Simulation summary

- La3In5O12 [Ia-3d]: r2SCAN total magnetic moment per atom 0.0 μB/atom
- Hf3GaC2 [P6_3/mmc], (10-10) facet: r2SCAN surface energy per unit area 2.1 J/m2
- NiGe(BO3)2 [R-3]: Boltzmann equation in r²SCAN+U (remark: without scattering by spins) κ_lat anisotropy ratio (max/min) at 300 K from BTE calculations using r2SCAN with a Hubbard U correction 1.36, smallest principal value of the lattice thermal conductivity tensor at 300 K from the Boltzmann transport equation with r²SCAN+U 17.50 W/(m K), mean phonon thermal conductivity κ_ph at 300 K calculated using r2SCAN with a Hubbard U correction 21.72 W/(m K)
- Sc6In2N [Fm-3m], (100) facet: r2SCAN surface energy per unit area 1.3 J/m2
- YPd2B2C [I4/mmm]: r2SCAN density ρ 7.33 g/cm3, formation energy with respect to competing phases 63 meV/atom, cohesive energy 5.93 eV per atom, density of states at the Fermi energy 0.47 per eV per atom
- AlHf4N3 [P63/mmc]: r2SCAN V/N 14 Å^3/atom
- CaNdAl3O7 [Cmm2]: r²SCAN, at 300 K with vibrations phonon-corrected volume V at 300 K from the r2SCAN meta-GGA 12.96 Å^3/atom
- niobia (Nb2O5) [C2]: DD-r²SCANH with spin-orbit coupling computed E_gap 3.6 eV; vs experiment: Nb2O5 (phase not stated): band gap 3.4 eV (approximate)